Simulation summary

According to r²SCAN+rVV10//rev-vdW-DF2, adsorbed CH<sub>3</sub>CC on Ni/Si-terminated NiSi(111) (remark: the same calculation in rev-vdW-DF2 missed its lab check) has a formation energy (against CH4(g) and H2(g)) of 3.73 eV. According to rev-vdW-DF2//r²SCAN+rVV10, the reaction H(g) → H(surface) on TiN(100) + 16.8 H/nm² (adsorbed on the bare surface) (simulation cell with a 0.71 nm² cross-section parallel to the surface) (remark: not checked against measurements; a rebuilt layer, which a real surface needn't reach) has a mean reaction energy (from zero up to this coverage) of -2.38 eV. According to PBEsol ΔSCF on r²SCAN+rVV10 geometries, a surface Hf atom (bonded to 3 O and 3 F, and to Cl of the adsorbate; 2.2 Å below the adsorbate-free surface's top heavy atom) beside intact adsorbed SiMe3Cl on fluorinated (-111) surface of monoclinic HfO<sub>2</sub> with 18.3 F atoms per nm² (coverage 0.76 × 10¹⁴ cm⁻²) (remark: its lab check passed, but had no case like this; the surface is metastable, as it has a lower form; a bond of the surface opens; less sure for a transition metal in a compound) has a core-level Hf 4f7/2 binding-energy shift (relative to the substrate's own line) of 0.80 eV. According to ωB97M-V/SMD//B3LYP-D4, the second transition state in the aqueous cleavage of the Si-O bond of Si(OH)3-OH by NH2O⁻ (3 further explicit waters, etchant at 1 mol/L, associative path; at this point: Si-O breaks) has a Si-O Wiberg bond order (bond to the leaving group) of 0.19, an intrinsic atomic orbital charge on the central Si of 1.89 e and an intrinsic atomic orbital charge on the leaving O of -0.91 e. According to rev-vdW-DF2, the band of the Si-Cl stretch of Cl bonded to Si (mixed with the motion of the slab's own bonds; one mode per cell) at the reacting site after the step SiH3Cl(g) → SiH3* + Cl* (at two bonded surface atoms (bare Si and bare Si)) on otherwise H-passivated (110) surface of Si (cell covering 1.3 square nanometres) (remark: the product may have lower forms) has a mean length of the stretching bonds of 2.110 Å. At the r²SCAN+rVV10//rev-vdW-DF2 level, CHCO* → CHC* + O* on Co(0001) (remark: the same calculation in rev-vdW-DF2 missed its lab check) shows an activation barrier from the adsorbed reactant of 1.56 eV. At the rev-vdW-DF2 with spin-orbit coupling level, the midpoint geometry between the AbA-BcB and AbA-CaC stacking orders of R-type bilayer MoS<sub>2</sub> (notation starts at the bottom, capitals mark anions, charge added by symmetric dual gating, carriers thermalized at 300 K, structure kept fixed) (remark: not checked against measurements) shows an electronic free energy relative to AbA BcB stacking with 3×10¹³ electrons per cm² of 16.14 meV per unit cell. At the ωB97M(2)//PBE0-D3(BJ) level, the gas-phase reaction SiH2(NEt2)2 + NH3 → SiH2(NH2)(NEt2) + HNEt2 (remark: not checked against measurements) shows a reaction enthalpy at 298 K of 1.8 kJ/mol. At the r²SCAN-D4/SMD//B3LYP-D4 level, the aqueous oxidation of the Si-Si bond of SiH(GeH3)(SiH3)-SiH3 (a cluster model of SiGe) by HO2⁻ (1 M etchant, 3 extra explicit solvent waters, competing path to the lowest found, oxidation in multiple steps) (remark: this method missed its lab check) shows a Gibbs energy barrier at 25 °C (largest rise from the reactants or any minimum reached first) of 34.8 kJ/mol. According to LC-ωPBE-D3(BJ)/SMD//B3LYP-D4, the aqueous cleavage of the Sn-O bond of Sn(CH3)(OH)2-OSn(OH)2CH3 (a cluster model of a tin-oxo resist) by water (helped by NH3) (3 extra explicit H2O, [etchant] = 1 M, hydrolysis pathway) (remark: this method missed its lab check; rough, as its top isn't a saddle; the metal has fewer neighbors than in many solids, so may react far more easily than its film; the metal may hold too few waters; ωB97M-V's barriers on metals are below measured ones; forms with a further bridge, which can be much lower, were left out) has a Gibbs energy barrier at 25 °C (largest rise from the reactants or any minimum reached first) of 22.0 kJ/mol and a log10 of the Eyring rate per bond in s⁻¹ (25 °C, 1 mol/L of etchant) of 8.9. At the DFT-r2SCAN level, zirconium replacing scandium in bixbyite Sc<sub>2</sub>O<sub>3</sub> (most stable configuration of each charge state) (remark: not checked against measurements) shows a transition level above valence band (+1/-1) of 4.38 eV, a pressure coefficient of the transition level's height above the valence band (+1/-1) of 13 meV/GPa and a pressure coefficient of the transition level's depth below the conduction band (+1/-1) of -5 meV/GPa. At the transition-state theory on r²SCAN+rVV10 level, the reaction OH* + Si(OH)(OtBu)3 → C12H27O4Si* + H2O (Si(OH)(OtBu)3 = tris(tert-butoxy)(hydroxy)silane) on a-SiO<sub>2</sub> with an OH site density of 4.1 sites/nm² (cell footprint 1.45 nm², gas pressure set to 10 Pa) (remark: this method missed its lab check on sticking probabilities; one patch of a glass that a learned potential made; the slab has a lower form; with estimated vibrations) shows a log10 of the net rate per site in s⁻¹, ignoring competing reactions (150 °C) of -4.3, a log10 of the net rate per site in s⁻¹, ignoring competing reactions (250 °C) of -2.7, a log10 of the net rate per site in s⁻¹, ignoring competing reactions (350 °C) of -2.8 and a log10 of the net rate per site in s⁻¹, ignoring competing reactions (450 °C) of -2.8.